| formula | symmetry | functional | result |
|---|---|---|---|
| Ba3Ce2UN6 | C2/m | r2SCAN | V/N 18.2 Å³ per atom |
| SnGeSe3 | P-31m, trigonal | r²SCAN+rVV10 | D(EF) with spin-orbit interaction 0.44 per eV per atom |
| ZrFeNiAl intermetallic | F-43m, cubic | r2SCAN | V/N 14.2 Å³ per atom |
| Ti3NbAl2 intermetallic | P-3m1, trigonal | r2SCAN | 3d orbital population per Ti atom (occupied states) 2.9; occupied Ti 3d band center relative to the Fermi level -1.25 eV; 4d orbital population per Nb atom (occupied states) 4.5; occupied Nb 4d band center relative to the Fermi level -1.49 eV; 3p orbital population per Al atom (occupied states) 2.5; occupied Al 3p band center relative to the Fermi level -2.18 eV |
| Tl6SeI4 | P4/mnc, tetragonal | r²SCAN+rVV10 | electron mass m* in the basal (ab) plane 0.53 m₀; me*[001] 0.11 m₀ |
| Pd2Cu2Au intermetallic | C2/m, monoclinic | r2SCAN | elastic constant C46 -12.0 GPa |
| RbKMnSe2S | C2/m, monoclinic | r²SCAN+rVV10 | density-of-states mass of conduction electrons 8.2 m₀; effective DOS Nc (T = 300 K) 5.9e+20 cm^-3; splitting between the lowest CB and the next like-spin CB 0.00 eV; effective mass of holes 7.2 m₀; valence-band density-of-states effective mass 12 m₀; NV (300 K) 1e+21 cm^-3 |
| Bi(SO3)F | P2_1/m, monoclinic | r²SCAN shifted to the HSE06 gap + spin-orbit coupling | n (λ = 589 nm, E nearly ⊥ bc) 1.81; n (E ∥ b, λ = 589 nm) 1.96; principal refractive index at 589 nm (axis inclined 3° to c) 1.97 |
| RbNaAs2O6 | C2/c, monoclinic | r2SCAN | density-of-states mass of conduction electrons 0.55 m₀; effective DOS Nc (T = 300 K) 1e+19 cm^-3; energy offset of the second conduction band from the first 1.07 eV; effective mass of holes 16 m₀; valence-band density-of-states effective mass 11 m₀; NV (300 K) 8.6e+20 cm^-3 |
| CuTh2(PO4)3 | C2/c, monoclinic | r2SCAN | 3p orbital population per P atom (occupied states) 1.0; VBM-referenced center of mass of the occupied P 3p partial DOS -6.88 eV; 2p orbital population per O atom (occupied states) 4.9; VBM-referenced center of mass of the occupied O 2p partial DOS -4.60 eV |
| Ce2NiGa12 intermetallic | P4/nbm, tetragonal | r2SCAN | NN Ga–Ga separation 2.44 Å; minimum nickel–gallium bond distance d_min 2.48 Å; minimum cerium–gallium bond distance d_min 3.16 Å |
| SiBiP | Pc, monoclinic | r²SCAN+rVV10 | width of the photon-energy range with hyperbolic dispersion 1.33 eV; average imaginary part of the interband relative permittivity (800–2500 nm) 1.3 |
| Ag5Zn2Al2 intermetallic | P-1, triclinic | r2SCAN | ε2^inter(3 eV) 11; ε2^inter(5 eV) 3.4 |
| CeBrCl2 | P2_1/m, monoclinic | r²SCAN+U | density-of-states mass of conduction electrons 34 m₀; effective DOS Nc (T = 300 K) 5e+21 cm^-3; splitting between the lowest CB and the next like-spin CB 0.00 eV; ΔE from CBM to opposite-spin CBM 0.88 eV; effective mass of holes 36 m₀; valence-band density-of-states effective mass 19 m₀ |
| manganese aluminum protactinium oxide (MnAlPa2O8) | C2/m, monoclinic | r2SCAN | total magnetic moment per atom 0.00 Bohr magnetons per atom |
| Ti3Ni2Al3 intermetallic | P-62m, hexagonal | r2SCAN | real part ε1 of the complex permittivity for 633 nm light -5.8; imaginary part of the relative permittivity at 633 nm 27 |